Simulation summary

## rutile titanium(IV) oxide, missing Ti atom, charge -3, spin 1/2, about C1 symmetry, nucleus: Ti with 6 O at 1.87 to 2.03 Å, 1.99 Å from the atom with the most spin
HSE results
remark: this charge is never the stable one
A_iso(⁴⁷Ti): 3.72 MHz
⁴⁷Ti anisotropic hyperfine coupling b (A∥ = a + 2b): -0.19 MHz
⁴⁷Ti quadrupolar coupling constant: 19.2 MHz
EFG asymmetry parameter η: 0.25
N↑ − N↓ in the atom's Voronoi cell: -0.031 electrons
integrated s spin density inside the atomic PAW sphere: -0.002 electrons